Calculated properties

| Formula | Space group | System | Functional | Remark | Result |
|---|---|---|---|---|---|
| N/H anion-codoped Pca21 ZrO2, N on 3.12% and H on 3.12% of the anion sublattice | - | zero stress, Zr32O60N2H2 supercell, homogeneous switching with the polar and spacer layers exchanging roles | LDA | the same calculation in r2SCAN+rVV10 missed its lab check; real films switch at far lower fields | forward intrinsic coercive field (maximum-slope estimate from the switching path) 10.0 MV/cm; backward intrinsic coercive field (maximum-slope estimate from the switching path) 6.6 MV/cm |
| amorphous In-Ga-O with In:Ga = 1:1 | - | O atom (bonded to 1 In and 2 Ga; 2.89 Å from the defect) at an O vacancy holding one H (charge +1; as H on metal; the missing O was bonded to 1 In and 2 Ga; nearest metals Ga at 1.9 Å, In at 2.2 Å, Ga at 2.4 Å, Ga at 2.9 Å and Ga at 3.5 Å) | LAK on r²SCAN geometries | such values missed their lab check; a learned potential made the glass | NQCC C_Q for ¹⁷O 5.67 MHz |
| bare Si(100) p(2×2) surface with tilted dimers | - | Ti atom (bonded to 4 I, and to Si of the surface) of intact adsorbed TiI4, coverage = 0.85/nm2 | HSE06 ΔSCF on r²SCAN+rVV10 geometries | its lab check passed, but had no case like this; its calibration, in a metal, may not carry over; at best metastable, as a reacted form is lower; less sure, as electrons probably drifted into a level that the hole pulls down; about the mean of a spin-split line; less sure for a transition metal in a compound | BE(Ti 2p3/2) relative to E_vac of the surface prior to adsorption (single-line experimental calibration) 459.51 eV |
| aluminum (Al) | Fm-3m, cubic | rhenium replacing aluminum at the 60-degree (1/2)⟨110⟩ dislocation, Burgers vector b = 1/2⟨110⟩, ξ = ⟨110⟩, glide on (111), linear defect density of 1 per 8.5 Å | RPBE on PBEsol geometries | the same calculation in r2SCAN missed its lab check | dislocation binding energy E_b (E_b > 0 means attraction) 0.14 eV |
| OOH on the (111) surface of iridium precovered with 9.7 oxygen atoms per nm² | - | periodic surface cell of 1.03 square nanometres | rev-vdW-DF2 | this method missed its lab check on clean surfaces; the layer rearranges into a higher form than its reference, and a lower one may exist; an adsorbed state may be short-lived; the search may have missed a lower arrangement of the layer | coverage-induced change in adsorption energy from the clean surface (positive if weaker) 0.42 eV |
| aqueous cleavage of the Si-O bond of SiH(SiH3)2-OH (a cluster model of silicon) by OH⁻ | - | associative attack at 1 molar etchant, with 3 more water molecules included explicitly | ωB97M-V/SMD//B3LYP-D4 | this method missed its lab check | relative electronic energy of the pre-reactive complex (separated reactants set to zero) -75.9 kJ mol⁻¹; electronic energy of TS1 (Si–O bond formation) relative to the isolated reactants -34.0 kJ mol⁻¹; electronic energy of the adduct intermediate relative to the separated reactants -62.5 kJ mol⁻¹; electronic energy of TS2 (Si-O bond cleavage and H transfer) relative to the separated reactants -37.3 kJ mol⁻¹; ΔE_el(separated reactants → product complex) -76.0 kJ mol⁻¹ |
| protonolysis reaction SiBr4(g) + CH3CH(CH3)OH(g) → SiBr3OCH(CH3)2(g) + HBr(g) | - | - | ωB97X-D3(BJ) | - | activation entropy at 298 K and 1 bar relative to the separated reactants on the singlet surface -179.7 J/(mol K); ΔE_ZPE (singlet TS minus separated reactants) -0.7 kJ mol⁻¹ |
| amorphous In-Ga-Zn-O (In:Ga:Zn = 2:3:1) | - | Ga atom (bonded to 4 O at 1.82 to 1.90 Å), sample 3, generated by quenching, no defect introduced | r²SCAN with semicore states | such values missed their lab check; a learned potential made the glass; the sign means little, as η is near 1 | gallium-71 quadrupolar coupling C_Q 14.2 MHz |
| silicon carbodiimide nitride (Si2CN4) | Aea2, orthorhombic | Sc_{C} center | G0W0 from r²SCAN + r²SCAN relaxation energies | less sure for a partly filled d or f shell; the host's gap may be too narrow; not converged with the cell's size; not checked against measurements | (0/-) defect level above the top of the valence band 3.34 eV |
| molybdenum (110) (clean starting surface, added sulfur coverage 7.2 nm⁻²) | - | recoil ejection of MoS from the surface, whole-group outward normal kick of MoS (shared ligands counted), surface bonds 10 Mo-Mo + 1 Mo-S + 3 S-Mo, Mo depth 1.72 Å below the highest atom, 0.84 nm² cell at 0 K | r²SCAN+rVV10 on r²SCAN geometries | the same calculation in r2SCAN missed its lab check on differences between elements' cohesive energies | neutral MoS removal energy at frozen geometry 10.83 eV |
| Ga_Hf near the a-HfO2/a-InGaZnO4 interface | - | within a-HfO2, 1.7 Å beyond interface 2, first shell of 6 O | r²SCAN | one site in one model; involves a charge at which the stack's own anions bond to each other; the same calculation in HSE06 missed its lab check | effective correlation energy U_eff at charge state 0 -0.20 eV |
| gaseous Ge(hmds)(OH) | - | name: (bis(trimethylsilyl)amido)(hydroxo)germanium | ωB97X-D3(BJ) | - | ZPE 6.668 eV |
| substitutional Al on Ni sites at the (111) twin boundary of MnP-type NiSi | - | 1 solute atom per 1.14 nm² | PBEsol | not checked against measurements; the cut leaves faces that lie above the crystal's plain ones | Rice-Wang change in cleavage work per impurity atom (negative when embrittling), impurity at its minimum-energy site on either cleaved surface -1.01 eV |
| reaction [Hf(H3SiO4)(OH)(H2O)5]²⁺ + H4SiO4 ⇌ [Hf(H3SiO4)2(H2O)6]²⁺ in aqueous solution | - | ligand, in any protonation state: silicate | ωB97M-V/SMD//B3LYP-D4 with 12 explicit outer waters | not checked against measurements, and ωB97M-V/SMD's mean absolute error on binding constants is 2.5 log units | decimal logarithm of the equilibrium constant K at 25 °C 3.3; standard Gibbs free energy of reaction at 25 °C -18.8 kJ mol⁻¹ |
| ZrCl4 on F-terminated TiN(111), with a full F layer occupying the next N layer's sites | - | coverage 1.08 × 10¹⁴ cm⁻², molecular state | r²SCAN+rVV10 | not checked against measurements; an idealized termination; at best metastable, as a reacted form is lower in r2SCAN+rVV10 | adsorption energy (negative if bound) -0.44 eV |
| amorphous In-Zn-O with In:Zn = 1:3 | - | Zn atom (neighbours O at 1.91, 1.99 and 2.07 Å; H at 1.62 Å; nearest metal Zn at 2.74 Å; 1.62 Å from the defect) at interstitial H (charge -1; as H on metal; nearest metals Zn at 1.6 Å, Zn at 1.7 Å, Zn at 2.0 Å, Zn at 2.6 Å and Zn at 3.4 Å) | LAK on r²SCAN geometries | such values missed their lab check; a learned potential made the glass; usually not the lowest form at this charge; the sign means little, as η is near 1 | ⁶⁷Zn NMR quadrupolar coupling parameter C_Q 19.3 MHz; asymmetry parameter of the nuclear quadrupole interaction 1 |